Computed values

orthorhombic ordered Sn0.5Si0.5N [Ima2], at 10 gigapascals / r2SCAN meta-GGA / average volume per atom 11.9 Å3/atom
trigonal ordered Ga0.75Al0.25Se0.5S0.5 [P3m1] / r²SCAN+D3(BJ) / computed band gap 1.60 eV
tetragonal ordered RuMoSi1.5Ge0.5 [P4mm], at the lattice parameters of Co2Mo2Si3Ge / r2SCAN meta-GGA / mean nearest-neighbour distance 2.509 Å
Zr6Ge2N [P-31m], +2% biaxial strain in the (11-20) plane / r2SCAN meta-GGA / average volume per atom 20.9 Å3/atom
monoclinic Sc4CuO7 [C2/m] / PBEsol+DMFT / largest paramagnetic-state d-shell local moment at long times 0.735 μ_B / maximum instantaneous local moment of a d shell 0.905 μ_B
Ti3Ir2PdZnIn2 [Amm2] / DFT (PBEsol) / E_f -0.55 eV per atom
SrHfO3 [P63/mmc] / HSE06 hybrid DFT / computed band gap 5.26 eV [expt.: SrHfO3 (cubic perovskite, Pm-3m): band gap = 6.1 eV]
rhombohedral CaSn2Bi2 [R-3m], (10-10) biaxial strain, ε = -2% / HSE06 hybrid DFT / electronic density of states near the Fermi level (within about 0.2 eV) 0.060 states/eV per atom / elastic strain energy 5.630 meV per atom / average in-plane stress (tensile positive) -1.440 GPa
InNaS [R-3m] / PET-OMat-S (machine-learned potential) / elastic constant C11 -25.11 GPa / elastic constant C12 41.43 GPa / elastic constant C13 12.83 GPa / elastic constant C33 75.06 GPa / elastic constant C44 -2.74 GPa
Ca7Sb3O2 [I4/mmm] / HSE06 hybrid DFT / computed band gap 0.00 eV
Ba5V5O14 [P-3m1], at 4 GPa / HSE06 hybrid DFT (remark: doubtful) / largest local spin magnetic moment μ_spin 2.183 μ_B
rhombohedral Au2NbSe [R-3m] / DFT (PBEsol) / B_0 124 GPa